ωB97M-V//ωB97X-D3(BJ) predicts that gaseous Zr(OMe)3⁻ (anion of: trimethoxozirconium) has a spin multiplicity of the ground state of 1.
ωB97M-V//ωB97X-D3(BJ) predicts that gaseous Pd(allyl)(OH)⁺ (cation of: (allyl)(hydroxo)palladium) has a spin multiplicity of the ground state of 2.